Calculated properties

Compound & Space group & Functional & Remark & Bulk/shear modulus ratio & Longitudinal elastic wave velocity (v$_l$) [km/s] & Transverse speed of sound [km/s] & Average acoustic velocity [km/s] & Debye temperature [K] & Minimum phonon thermal conductivity [W/(m·K)] \\
\hline
Ca$_2$Ag$_6$In & #164 & DFT (r2SCAN) & metallic, and in good metals electrons carry most of the heat & 8.21 & 3.27 & 1.06 & 1.21 & 129 & 0.39 \\
Pt2CoGa & I4/mmm & DFT (r2SCAN) & metallic, and in good metals electrons carry most of the heat & 2.62 & 4.56 & 2.30 & 2.57 & 318 & 0.88 \\
Sr$_2$PtRhN$_2$ & #47 & DFT (r2SCAN) & metallic, and in good metals electrons carry most of the heat & 2.14 & 4.85 & 2.60 & 2.90 & 326 & 0.80 \\
YHfPd$_2$ & #123 & DFT (r2SCAN) & metallic, and in good metals electrons carry most of the heat & 3.74 & 4.00 & 1.78 & 2.01 & 220 & 0.57 \\
CuAlTeO$_6$ & #102 & DFT (r2SCAN) & - & 1.73 & 7.98 & 4.56 & 5.07 & 701 & 2.1 \\
CaZrIr$_4$Si$_4$ & #123 & DFT (r2SCAN) & metallic, and in good metals electrons carry most of the heat & 1.72 & 5.62 & 3.22 & 3.57 & 422 & 1.1 \\
BaGa$_{12}$O$_{19}$ & #186 & DFT (r2SCAN) & - & 2.14 & 6.92 & 3.71 & 4.15 & 564 & 1.7 \\
Ni$_4$As$_3$Se$_5$ & #146 & DFT (r2SCAN) & metallic, and in good metals electrons carry most of the heat & 1.66 & 4.82 & 2.79 & 3.10 & 359 & 0.88 \\
LaIrBN & #129 & DFT (r2SCAN) & metallic, and in good metals electrons carry most of the heat & 2.40 & 5.37 & 2.78 & 3.11 & 382 & 1.0 \\
FeRu$_5$Al$_6$ & #71 & DFT (r2SCAN) & metallic, and in good metals electrons carry most of the heat & 1.69 & 6.92 & 3.98 & 4.42 & 555 & 1.5 \\
NiPtO$_4$ & #65 & r²SCAN+U & - & 2.48 & 5.76 & 2.95 & 3.30 & 450 & 1.4 \\
Y$_4$PtGa$_3$ & #44 & DFT (r2SCAN) & metallic, and in good metals electrons carry most of the heat & 1.94 & 4.46 & 2.47 & 2.75 & 286 & 0.64 \\